DFT results

## orthorhombic FeCo2Sn3 intermetallic in Pmma, Ge replacing Sn (Ge_Sn) (next to 2 Co and 4 Fe), with 16.7% germanium
PBE results
density of electronic states g(E) within roughly 0.4 eV on either side of the Fermi level: 0.855 states/eV per atom
spin polarization near the Fermi level: -24.36 %
M_tot per cell: 2.765 μ_B
largest on-site spin moment: 1.606 μ_B

## tetragonal AlCu intermetallic in P4/mmm, neutral Cu on the Al site (Cu_Al), 32 atoms/cell
revPBE results
density of electronic states g(E) within roughly 0.4 eV on either side of the Fermi level: 0.265 states/eV per atom

## orthorhombic ordered TiW0.5Mo0.5Si2 in Pmm2
LAK results
density of electronic states g(E) within roughly 0.4 eV on either side of the Fermi level: 0.382 states/eV per atom

## cubic manganese diselenide in Pa-3, neutral Mn-site vacancy (V_Mn), 24 atoms/cell
PBEsol results
remark: not the ground state
density of electronic states g(E) within roughly 0.4 eV on either side of the Fermi level: 0.659 states/eV per atom
spin polarization near the Fermi level: -78.28 %
M_tot per cell: 9.114 μ_B
largest on-site spin moment: 1.347 μ_B

## monoclinic HfMoNi2Si8 (hafnium molybdenum nickel silicide) in P2/m
r2SCAN results
density of electronic states g(E) within roughly 0.4 eV on either side of the Fermi level: 0.358 states/eV per atom

## trigonal ordered In0.5Al0.5P0.5Sb0.5 in P3m1
PBE results
density of electronic states g(E) within roughly 0.4 eV on either side of the Fermi level: 0.111 states/eV per atom

## tetragonal Mg6AgIn intermetallic in P4/mmm
r2SCAN results
density of electronic states g(E) within roughly 0.4 eV on either side of the Fermi level: 0.362 states/eV per atom

## cubic TiNbRu2 intermetallic in Fm-3m, neutral Ru on the Ti site (Ru_Ti), 32 atoms/cell
PBE results
remark: doubtful
density of electronic states g(E) within roughly 0.4 eV on either side of the Fermi level: 0.791 states/eV per atom